When Ba2BiTaO6 [P4/mmm] (on the lattice of Pb2BiTaO6) is calculated with r2SCAN meta-GGA (remark: doubtful), the average DOS within approximately ±0.2 eV of the Fermi level is 0.099 states/eV per atom. We ran BLYP on AlYN2 [P4/mmm] and found that its calculated E_g^dir is 0.655 eV. We ran GGA-PBE on Y2TaNbO8 [Immm] and found that its harmonic average of the effective mass of holes over crystal directions is 2.297 mₑ. We ran GGA-PBE on ZnHgMg2O4 [P4mm] (P4mm-ordered, unlike-pair fraction 57%) and found that its average volume per atom is 11.8 Å^3/atom. When VSnGe2 [P-4m2] (constrained to the SnSiGe2 lattice) is calculated with HSE03, the maximum site-projected spin moment is 1.437 μ_B. When V3MoO8 [C2/m] (ε_biax = -1.5% in the (001) plane) is calculated with SevenNet-l3i5 (machine-learned potential), the average volume per atom is 10.8 Å^3/atom. We ran GGA-PBEsol on Zn2HfSnN4 [Pc] (remark: doubtful) and found that its harmonic average of the effective mass of holes over crystal directions is 0.480 mₑ. When MnAg5AsO6 [P-31c] is calculated with PBE+U, the maximum site-projected spin moment is 4.590 μ_B.